compound	space group	case	method	remark	result
m-HfO₂	-	substitutional rhodium on the hafnium site, total spin moment of 0 μB in the -3 charge state and 1 μB in the -4 charge state, with a metastable structure in the -3 charge state	DD-r2SCAN	one charge is never the lowest (negative U)	ΔQ (-3/-4) 3.67 amu^½ Å; ΔR_max between charge states -3 and -4 0.48 Å
beta-Si3N4	P63/m	Sc on Si's site, net spin 1 μB at charge 0 and 0 μB at charge -1	DFT-HSE06	-	ΔQ (0/-1) 1.11 amu^½ Å; ΔR_max between charge states 0 and -1 0.11 Å
diamond cubic Si	-	chlorine interstitial defect complexed with substitutional antimony, total spin moment of 1 μB in the +1 charge state and 0 μB in the 0 charge state, with a metastable structure in the 0 charge state	DFT-HSE06	one charge is never the lowest (negative U); the pair isn't bound at some charges	ΔQ (+1/0) 6.79 amu^½ Å; ΔR_max between charge states +1 and 0 0.92 Å
alpha-quartz SiO₂	-	vacancy on the silicon sublattice complexed with a vacancy on the oxygen sublattice, M_tot = 1 μ_B at q = -1, M_tot = 0 μ_B at q = -2	DFT-HSE06	it has rearranged away from the named sites	ΔQ (-1/-2) 2.52 amu^½ Å; ΔR_max between charge states -1 and -2 0.32 Å
4H-SiC	-	rhodium interstitial defect, total spin moment of 2 μB in the +1 charge state and 1 μB in the 0 charge state, with a metastable structure in the +1 charge state	DFT-r2SCAN	-	ΔQ (+1/0) 4.16 amu^½ Å; ΔR_max between charge states +1 and 0 0.59 Å
wurtzite GaN	P6₃mc	substitutional potassium on the gallium site, M_tot = 0 μ_B at q = +2, M_tot = 1 μ_B at q = +1	DFT-r2SCAN	the spin is unsure; may be a broken-symmetry spin state; one charge would lose its carrier to a band	ΔQ (+2/+1) 1.82 amu^½ Å; ΔR_max between charge states +2 and +1 0.14 Å